compound  case  method  remark  XPS chemical shift ΔE<sub>b</sub> of the Zn 2p level relative to its mean in the defect-free film [eV]
amorphous InGaZnO4  Zn atom (neighbours O at 1.92, 1.93 and 2.01 Å; H at 1.66 Å; nearest metal Zn at 2.93 Å; 1.66 Å from the defect) at interstitial H (charge -1; as H on metal; nearest metals Zn at 1.7 Å, Zn at 1.7 Å, Ga at 2.8 Å, Zn at 3.4 Å and Ga at 3.5 Å)  r²SCAN ΔSCF  not checked against measurements; a learned potential made the glass; usually not the lowest form at this charge; includes a lasting rearrangement of the glass; without the cell's charged background, about 0.2 eV higher per unit of positive charge  -0.27